r2SCAN predicts that hexagonal C2 Re1 Sc1 (space group P6<sub>3</sub>/mmc) has a density of 9.90 g/cm³, an energy above competing phases of 1 meV/atom, a cohesive energy of 7.15 eV/atom and a states at Fermi level of 0.05 per eV per atom.
r2SCAN gives Fe4Ni5 (space group C2/m) a density of 8.54 g/cm³, an energy above competing phases of 50 meV/atom, a cohesive energy of 4.72 eV/atom and a states at Fermi level of 0.66 per eV per atom.
r2SCAN predicts that hexagonal B2 C6 Tl1 (space group P6/mmm) has a density of 3.87 g/cm³, an energy above competing phases of 171 meV/atom, a cohesive energy of 6.55 eV/atom and a states at Fermi level of 0.27 per eV per atom.
r2SCAN gives tetragonal Ca11 Mg32 Na1 Rh16 (space group P4mm) a density of 4.05 g/cm³, an energy above competing phases of 41 meV/atom, a cohesive energy of 3.11 eV/atom and a states at Fermi level of 0.41 per eV per atom.
r2SCAN predicts that tetragonal Ge1 Mg1 Sm1 (space group I4/mmm) has a density of 5.90 g/cm³, an energy above competing phases of -20 meV/atom and a states at Fermi level of 0.40 per eV per atom.
r2SCAN gives rhombohedral Al8 Hf3 Sc1 (space group R3m) a density of 6.38 g/cm³, an energy above competing phases of 6 meV/atom, a cohesive energy of 4.83 eV/atom and a states at Fermi level of 0.37 per eV per atom.
r2SCAN gives Zr4MnBi2 (space group I4/mcm) a density of 8.32 g/cm³, an energy above competing phases of -31 meV/atom, a cohesive energy of 4.77 eV/atom and a states at Fermi level of 0.41 per eV per atom.
r2SCAN gives trigonal Ag2 Mg1 (space group P-3m1) (spin-paired calculation) a density of 7.38 g/cm³, a cohesive energy of 2.53 eV/atom and a states at Fermi level of 0.272 per eV per atom.
r2SCAN+rVV10 gives Mg3AsP (space group P3m1) a density of 2.95 g/cm³, an energy above competing phases of 28 meV/atom and a cohesive energy of 3.18 eV/atom.
r2SCAN+rVV10 gives Nb3Sb2Te5 (space group I-43m) a density of 8.06 g/cm³, an energy above competing phases of -22 meV/atom and a cohesive energy of 4.34 eV/atom.
r2SCAN gives Zr25Te48 (space group P3) a density of 5.99 g/cm³, an energy above competing phases of 26 meV/atom, a cohesive energy of 4.48 eV/atom and a states at Fermi level of 0.25 per eV per atom.
r2SCAN predicts that Y-123 (Ba<sub>2</sub>YCu<sub>3</sub>O<sub>7</sub>) has a density of 6.43 g/cm³, an energy above competing phases of 9 meV/atom, a cohesive energy of 5.12 eV/atom and a states at Fermi level of 0.19 per eV per atom. As measured, it has a density of 6.4 g/cm³ (single crystal).